Calculated properties

According to MACE-MPA-0 (machine-learned potential), Ag1 Al5 Cu1 Pt1 (space group Cmcm, No. 63) has a highest zone-centre vibration of the computed cell of 325.9 cm⁻¹ and an energy of mixing from Ag2CuAl5 and Pt2CuAl5 in the Cmmm structure of 0.609 meV/atom.
According to HISS+SOC, hexagonal SrNiO3 (space group P6_3/mmc, No. 194) has a highest zone-centre vibration of the computed cell of 723.5 cm⁻¹.
At the MACE-MPA-0 (machine-learned potential) level, N1 O2 Ti6 (space group P4_2/mnm, No. 136) shows a highest zone-centre vibration of the computed cell of 509.0 cm⁻¹.
According to DFT-PBEsol, MoWO6 (space group P4mm) has a highest zone-centre vibration of the computed cell of 1009 cm⁻¹.
According to EAM (force field), Ag7 Cu4 Pd1 Ta4 (space group I4mm, No. 107) (remark: doubtful: it relaxed to a cell whose proportions differ from the given one's by over 8%) has a highest zone-centre vibration of the computed cell of 210.4 cm⁻¹ and an energy of mixing from TaAg2Cu and TaPd2Cu in the P4/mmm structure of 4.523 meV/atom.
At the DFT-PBEsol level, AlInGa2As4 (space group P-42m) shows a highest zone-centre vibration of the computed cell of 348.4 cm⁻¹ and an energy of mixing from AlGa3As4 and AlIn3As4 in the P-43m structure of 11.85 meV/atom.
According to MACE-MPA-0 (machine-learned potential), Al2 Ni3 Ru2 Si3 (space group Amm2, No. 38) has a highest zone-centre vibration of the computed cell of 382.8 cm⁻¹.
At the MACE-MPA-0 (machine-learned potential) level, K5 Li3 O4 (space group P-43m, No. 215) shows a highest zone-centre vibration of the computed cell of 361.6 cm⁻¹.
According to PET-MAD-S 1.6+D3(BJ) (machine-learned potential), Br3 Cs2 I2 Tl3 (space group C2/m, No. 12) has a highest zone-centre vibration of the computed cell of 95.97 cm⁻¹ and an energy of mixing from Cs2Tl3I5 and Cs2Tl3Br5 in the C2/m structure of 6.212 meV/atom.
According to PET-OMat-S (machine-learned potential), Au3 In3 S3 Se2 Te1 (space group Cm, No. 8) has a highest zone-centre vibration of the computed cell of 216.8 cm⁻¹ and an energy of mixing from AuInSTe and AuInSSe in the R3m structure of 3.728 meV/atom.
According to SevenNet-0 (machine-learned potential), Hf4Zr2MnZn5 (space group Cm) has a highest zone-centre vibration of the computed cell of 172.9 cm⁻¹ and an energy of mixing from Zr6MnZn5 and Hf6MnZn5 in the Immm structure of 0.165 meV/atom.
At the PET-OMat-S (machine-learned potential) level, Cs3 In6 K1 (space group I-4m2, No. 119) shows a highest zone-centre vibration of the computed cell of 158.2 cm⁻¹.
According to DFT-PBEsol, Al1 Au1 Se2 (space group I-42d, No. 122) has a highest zone-centre vibration of the computed cell of 344.0 cm⁻¹.
According to SevenNet-0 (machine-learned potential), Hf3 Mg2 O10 Ti1 (space group Cm, No. 8) has a highest zone-centre vibration of the computed cell of 700.7 cm⁻¹ and an energy of mixing from MgTi2O5 and MgHf2O5 in the Cmcm structure of 9.776 meV/atom.
According to PET-OMat-S (machine-learned potential), Ba2 Mg4 S1 Te5 (space group C2, No. 5) has a highest zone-centre vibration of the computed cell of 263.6 cm⁻¹ and an energy of mixing from BaMg2S3 and BaMg2Te3 in the Immm structure of 14.13 meV/atom.
At the SevenNet-0 (machine-learned potential) level, Cl2 F4 Rb3 Rh1 (space group C2/m, No. 12) shows a highest zone-centre vibration of the computed cell of 407.9 cm⁻¹.
At the SevenNet-l3i5 (machine-learned potential) level, Ag2 Au3 Cu1 I8 (space group C2, No. 5) shows a highest zone-centre vibration of the computed cell of 151.1 cm⁻¹ and an energy of mixing from AgCu2I4 and AgAu2I4 in the I-4 structure of 0.001 meV/atom.
At the MACE-MPA-0 (machine-learned potential) level, Br2 Cl2 Cs2 I2 Ta1 (space group Fmmm, No. 69) shows a highest zone-centre vibration of the computed cell of 276.0 cm⁻¹ and an energy of mixing from Cs2TaCl4I2 and Cs2TaBr4I2 in the I4/mmm structure of -4.017 meV/atom.
According to SevenNet-l3i5 (machine-learned potential), As1 Cl1 Mg1 O4 Pb1 (space group C2/c, No. 15) has a highest zone-centre vibration of the computed cell of 737.7 cm⁻¹.
At the DFT-PBEsol level, As1 Ga1 In3 Sb3 (space group Pm, No. 6) shows a highest zone-centre vibration of the computed cell of 218.8 cm⁻¹ and an energy of mixing from In3GaAs4 and In3GaSb4 in the Amm2 structure of 10.34 meV/atom.
According to SevenNet-0 (machine-learned potential), Cu2 O2 Sc1 Se1 Te1 Y1 (space group Imm2, No. 44) has a highest zone-centre vibration of the computed cell of 532.5 cm⁻¹ and an energy of mixing from YScCu2O2Se2 and YScCu2O2Te2 in the P4mm structure of 13.46 meV/atom.
At the DFT-PBEsol level, Fe2 Ti1 Zn20 (space group Fd-3m, No. 227) shows a highest zone-centre vibration of the computed cell of 355.4 cm⁻¹, a Poisson's ratio (Hill average) of 0.267, a longitudinal speed of sound in a polycrystal of 5.091 km/s, a transverse speed of sound in a polycrystal of 2.870 km/s and an elastic Debye temperature of 397.6 K.
According to DFT-r2SCAN, SrSiBi2O8 (space group P-3) has a highest zone-centre vibration of the computed cell of 746.9 cm⁻¹.
At the SevenNet-l3i5 (machine-learned potential) level, Ag4 La3 O4 Y1 (space group I4mm, No. 107) shows a highest zone-centre vibration of the computed cell of 533.5 cm⁻¹ and an energy of mixing from LaAgO and YAgO in the P4/nmm structure of 6.3 meV/atom.